First-principles data

crystal, symmetry, case, functional, result
antiperovskite Ca₃OSn, -, -1.5% [111] uniaxial strain, HSE12s, "calculated smallest direct gap 0.372 eV; energy relative to the unstrained cell 2.180 meV/atom; uniaxial stress, positive in tension -2.001 GPa"
rhombohedral Si₄Zr₅, "R3̄m, rhombohedral", "+2.25% equibiaxial strain in (0001), other strain components zero", DFT-PBEsol, "density of states within about 0.2 eV of the Fermi level 0.376 states/eV per atom; mean in-plane stress, positive in tension 5.156 GPa"
monoclinic Ta₂TiW₄, "C2/m, monoclinic", -, PET-OMAD-S (machine-learned potential), formation energy -0.04 eV per atom
cubic GaMn₂Nb, "Fm3̄m, cubic", -, DFT-r2SCAN, formation energy -0.21 eV per atom